Simulation summary

Formula & Case & Theory & Remark & Result \\
\hline
free-standing (100) slab of tetragonal (P42/nmc) ZrO$_2$ with 8 cation layers & reference cell for hkl: 3.6 × 3.6 × 5.2 Å, adsorbate loading per face: 3 HF per 37 Å² & r²SCAN+rVV10 & not checked against measurements; it may have no barrier to the lower form; sensitive to the arrangement of H; only metastable & mean QTAIM charge of the cations in cation plane 1 from the surface with the higher vacuum level 2.71 e; mean QTAIM charge of the cations in cation plane 2 from the surface with the higher vacuum level 2.71 e; mean QTAIM charge of the cations in cation plane 3 from the surface with the higher vacuum level 2.69 e; mean QTAIM charge of the cations in cation plane 4 from the surface with the higher vacuum level 2.69 e; mean QTAIM charge of the cations in cation plane 5 from the surface with the higher vacuum level 2.68 e; mean QTAIM charge of the cations in cation plane 6 from the surface with the higher vacuum level 2.68 e \\
substrate-free Hf$_{0.5}$Zr$_{0.5}$O$_2$ film 4 cation layers thick, cut parallel to the (110) plane of the non-polar Pbcn crystal & hkl relative to a 5.0 Å × 5.7 Å × 5.2 Å cell, alternating Hf and Zr cation planes, unpassivated & r²SCAN+rVV10 & not checked against measurements & avg. cation Bader charge, cation layer no. 1 from surface, avg. of both faces 2.63 e; avg. cation Bader charge, cation layer no. 2 from surface, avg. of both faces 2.68 e \\
free-standing (112) slab of tetragonal (P42/nmc) HfO$_2$ with 6 cation layers & pristine surface, fixed symmetry, indexed using lattice parameters 3.6, 3.6 and 5.2 Å & r²SCAN+rVV10 & not checked against measurements; keeps its phase only while its symmetry is held & avg. cation Bader charge, cation layer no. 1 from surface, avg. of both faces 2.59 e; avg. cation Bader charge, cation layer no. 2 from surface, avg. of both faces 2.67 e; avg. cation Bader charge, cation layer no. 3 from surface, avg. of both faces 2.68 e \\
free-standing (0001) film of 8 cation layers cut from layered hexagonal (P63/mmc) GaN & indices defined for lattice constants 3.3, 3.3, 4.7 Å, nothing adsorbed & r²SCAN+rVV10 & not checked against measurements & avg. cation Bader charge, cation layer no. 1 from surface, avg. of both faces 1.62 e; avg. cation Bader charge, cation layer no. 2 from surface, avg. of both faces 1.67 e; avg. cation Bader charge, cation layer no. 3 from surface, avg. of both faces 1.67 e; avg. cation Bader charge, cation layer no. 4 from surface, avg. of both faces 1.67 e \\
unsupported 8-cation-layer slab model of the (01$\bar{1}$2) surface of α-Ga$_2$O$_3$ (corundum, R$\bar{3}$c) & indices defined for lattice constants 5.0, 5.0, 13.4 Å, nothing adsorbed & r²SCAN+rVV10 & not checked against measurements & avg. cation Bader charge, cation layer no. 1 from surface, avg. of both faces 1.92 e; avg. cation Bader charge, cation layer no. 2 from surface, avg. of both faces 1.96 e; avg. cation Bader charge, cation layer no. 3 from surface, avg. of both faces 1.98 e; avg. cation Bader charge, cation layer no. 4 from surface, avg. of both faces 1.98 e \\